First-principles data

According to AM05, a Ni_Li center in NaCl-type lithium hydride (3.7% Ni doping) has a net spin magnetization integrated over the cell of 1 μ_B and a maximum spin magnetic moment on a single atom of 0.668 μ_B.